InZn2AsSe2 in Imm2 by DD-r2SCANH with spin-orbit coupling => excess of the least direct gap over the band gap by DD-r2SCANH 0.00 eV
CsPdTe in Pnma by DFT (PBEsol) => density 5.79 g/cm³, energy above competing phases 15 meV/atom, states at Fermi level 0.30 per eV per atom
TaO(AsO4) in C2 by r2SCANh => volume 12.3 Å³/atom
NbTiC2 in I41/amd by DFT (r2SCAN) => bulk modulus 290 GPa
Gd2O2Te in I4/mmm, temperature: 300 by Boltzmann equation in r2SCAN (remark: without scattering by spins) => mean lattice thermal conductivity in r2SCAN at 300 K 4.9 W/(m K), lattice thermal conductivity in its worst direction at 300 K by the Boltzmann equation in r2SCAN 1.97 W/(m K), ratio of the best direction's lattice thermal conductivity to the worst's at 300 K by the Boltzmann equation in r2SCAN 3.25
Li3BC2 in C2/m by vdW-DF-cx => energy of formation -0.16 eV/atom
Au4Pd5Sm in P4/m by DFT (r2SCAN) => resistivity at 300 K of a square wire 8 nm wide in r2SCAN 36.2 μΩ cm
HfTaPt4 in Amm2, (011) surface by DFT (r2SCAN) => surface energy 1.99 J/m2
TbBiV2W2O12 in P21 by r2SCAN+U => density 7.87 g/cm³, energy above competing phases 39 meV/atom
Cu2Li4Te2Se in P-3m1 by r2SCAN+D4 => volume 19.4 Å³/atom
GaBiO2(01-15) surface in R-3m by DFT (r2SCAN) => work function 3.81 eV
Ba6Sr3Pb3Cu6Sn6Sb2S32 in P1 by hybrid DFT (HSE06) => net moment 0.00 μB/atom